First-principles data

We ran r2SCAN+rVV10 on rescaled rev-vdW-DF2 geometries on As_Ta in ε-TaN(101̄1) (N termination, site depth 0.6 Å) (relaxed As position: off-site) (remark: the same calculation in rev-vdW-DF2 missed its lab check on pure metals; metastable, as the impurity lies lower away from the site) and found that its E_subst for As replacing Ta, with μ(As) = E(AsH₃, gas) − (3/2)E(H₂, gas) and μ(Ta) = E(solid Ta) per atom is 1.08 eV.

When the Pd_Cu defect 1.0 Å beneath the Al-terminated (001) surface of θ-CuAl₂ is calculated with BEEF-vdW on rescaled rev-vdW-DF2 geometries (remark: the same calculation in rev-vdW-DF2 missed its lab check on pure metals), the E_sub (Pd replacing Cu, solid Pd and Cu as references) is -1.29 eV and the segregation energy E_seg with respect to the same type of site at a depth of 3.5 Å (negative if this site is favoured) is -0.17 eV.

We ran rev-vdW-DF2 on Ag in place of one Si atom 0.6 Å below the Si-terminated hexagonal MoSi2(10-11) surface (remark: this method missed its lab check on pure metals) and found that its E_sub (Ag replacing Si, solid Ag and Si as references) is 0.92 eV and its segregation energy E_seg with respect to the same type of site at a depth of 4.5 Å (negative if this site is favoured) is -1.50 eV.

When the Ir_Ti defect 0.2 Å beneath the Si/Ti-terminated (0001) surface of Ti₅Si₃ is calculated with r2SCAN+rVV10 on rescaled rev-vdW-DF2 geometries (remark: the same calculation in rev-vdW-DF2 missed its lab check on pure metals; the slab may have a lower magnetic state), the E_sub (Ir replacing Ti, solid Ir and Ti as references) is -0.64 eV and the segregation energy E_seg with respect to the same type of site at a depth of 5.1 Å (negative if this site is favoured) is -1.10 eV.